Q: What does DFT (r2SCAN) give for the V-Ir-Ga compound VIr4Ga3 (I4/mmm, No. 139)?
A: The magnetisation is 0.016 T and the spin polarisation at Fermi level is 40 %.